Calculated properties

TiN(100) (clean surface), reaction C4H10N* → C4H8 + NH2* at a full inhibitor layer of butylamine (bound by BuNH2 → C4H10N* + ½ H2; 5.6 per nm²), 1.78 nm² surface unit cell by rev-vdW-DF2//r2SCAN+rVV10 (remark: r2SCAN+rVV10 missed its lab check on layers' densities and losses) → activation barrier 2.38 eV, reaction energy excluding product desorption 0.71 eV, energy of reaction to the separated products 1.10 eV, energy required to desorb the gaseous product 0.39 eV
m-HfO2(-111) with surface chlorine in both bridging (6.9 nm⁻²) and terminal (2.3 nm⁻²) positions, reaction Cl* + Hf(NEtMe)4 → NEtMe* + HfCl(NEtMe)3 (Hf(NEtMe)4 = tetrakis(ethylmethylamido)hafnium), 1.31 nm² surface unit cell by optB88-vdW//r2SCAN+rVV10 (remark: r2SCAN+rVV10 missed its lab check on barriers; includes the strain of a crowded layer) → transition-state energy relative to the adsorbed state 1.45 eV, TS energy relative to separated reactants 0.40 eV